Compound & Symmetry & System & Theory & Remark & Result \\
\hline
a-InGaZnO$_4$ model prepared by cooling at 3 K/ps & - & Zn atom (bonded to 4 O at 1.94 to 1.97 Å), defect-free, quenched sample 2 & r2SCAN with semicore states & such values missed their lab check; a learned potential made the glass & C_Q (e²qQ/h) of ⁶⁷Zn -14.1 MHz \\
Ir(PF$_3$) adsorbate on Ir(111) & - & - & optB88-vdW//rev-vdW-DF2 & the same calculation in rev-vdW-DF2 missed its lab check & formation energy taking Ir(s), HF(g), PH$_3$(g) and H$_2$(g) as the reference states -1.73 eV \\
dhcp La & P63/mmc & r2SCAN structure & r2SCAN + Boltzmann transport with a constant mean free path & this method missed its lab check; the structure isn't fully relaxed; the lattice has imaginary phonons at 295 K in one or more functionals & effective carrier density derived from the magnitude of the averaged Hall coefficient at 295 K 2.04 ×10²² cm⁻³; Hall mobility per nm of mean free path at 295 K 2.45 cm² V⁻¹ s⁻¹ \\
an isolated pair of neutral Tc and Tl atoms & - & lowest electronic state found, relative to the separate atoms & scalar-relativistic ωB97M-V & not checked against measurements & interaction energy ΔE$_{int}$ at 0.4 Å 7901.3 eV; interaction energy ΔE$_{int}$ at 0.45 Å 5510.4 eV; interaction energy ΔE$_{int}$ at 0.5 Å 3946.4 eV; interaction energy ΔE$_{int}$ at 0.6 Å 2176.4 eV; interaction energy ΔE$_{int}$ at 0.7 Å 1265.3 eV; interaction energy ΔE$_{int}$ at 0.8 Å 748.0 eV \\
a 4-atom Ti cluster on bare TaC(100) & - & lowest flat-lying form & r2SCAN+rVV10 & its magnetic state differs between methods & minimum Ti-Ti interatomic distance in the cluster 2.82 Å; shortest distance to a surface C atom 2.01 Å; net atomic charge summed over the cluster, Bader method 2.50 e; total Hirshfeld spin moment of the cluster 5.2 μB; E$_{adh}$ (vs. isolated cluster at its as-adsorbed geometry, positive if bound) 12.96 eV \\
bare (111)-oriented copper surface & - & surface Cu atom (bonded to 9 Cu, and to S of the adsorbate; 0.1 Å above the adsorbate-free surface's top heavy atom; one of 3 alike) beside intact adsorbed SH, coverage 1.14 per nm² & r2SCAN on r2SCAN+rVV10 geometries & - & ground-state q$_{Bader}$(Cu) 0.11 e; Bader charge of Cu with the core hole (hole charge included) 0.61 e; peak-to-peak variation of the initial-state copper 2p3/2 shift among like atoms 0.26 eV \\
Si(100)-(2×1), with one OH and one H on each dimer, and every OH on the same side of the row & - & band of the rock of CH3 bonded to C (mixed with the N-C stretch of CH2 bonded to C and N; the 2nd highest in wavenumber of 3 such; 3 modes per cell) at the reacting site after the step O-H* + Hf(NEtMe)4 → O-Hf(NEtMe)3* + HNEtMe, 1.2 nm² cell & r2SCAN+rVV10 & not checked against measurements; this method's intensities are noisy on Si and Ge, and weak ones by twofold or more; the product may have lower forms & out-of-plane IR intensity per cell 29 km/mol \\
third transition state in the aqueous cleavage of the Si-N bond of Si(NHSiH3)2F-NHSiH3 (a cluster model of silicon nitride) by OH⁻ with N(CH3)4⁺ & - & 3 further explicit waters, etchant at 1 mol/L, its parts already together, associative path; at this point: Si-N breaks and H transfer & ωB97M-V/SMD//B3LYP-D4 & - & WBI of the Si–N bond to the leaving group 0.20; charge of the central Si in Knizia's intrinsic atomic orbital scheme 1.82 e; net atomic charge of the leaving N from IAO population analysis -0.96 e \\
α-quartz SiO2 & P3221 & interstitial N, charge -2, spin 1/2, about C1 symmetry, nucleus: O with 2 Si at 1.71 to 1.76 Å, part of the defect, 2.14 Å from the atom with the most spin & HSE06 & this charge is never the stable one & ¹⁷O A$_{iso}$ -23.7 MHz; A$_{dip}$(¹⁷O) (A∥ = A$_{iso}$ + 2A_dip) -45.0 MHz; C$_Q$(¹⁷O) 4.30 MHz; electric field gradient asymmetry parameter 0.15; local spin population from Voronoi analysis 0.254 electrons; integrated s spin density inside the atomic PAW sphere 0.005 electrons \\
3C-SiC & F-43m & Cr migration by the interstitial mechanism, path: the lowest for long-range travel, charge +1 & r2SCAN & not checked against measurements & E$_{mig}$ 3.00 eV; migration volume (positive if pressure raises the barrier) 4.0 Å³; strain derivative of the migration barrier for biaxial strain in the (001) plane (tensile positive) -76 meV/%; minimum strain derivative of the migration barrier over orientations, uniaxial stress along [110] (tensile strain positive) -97 meV/%; max. dE_m/dε over orientations (uniaxial stress ∥ [110], tensile ε > 0) 16 meV/% \\
Co-Al compound CoAl & Pm$\bar{3}$m, no. 221 & [001](110) slip, under 2% tensile biaxial strain in the plane & r2SCAN & - & slip vector magnitude 2.880 Å \\
tellurobismuthite (Bi$_2$Te$_3$) & - & substitutional C impurity at the Bi site & DD-RSH-CAM & - & nearest-neighbor C-Te distance (charge state 0) 2.11 Å; off-centre displacement of the C atom at charge 0 1.25 Å; nearest-neighbor C-Te distance (charge state -1) 2.18 Å; off-centre displacement of the C atom at charge -1 0.84 Å \\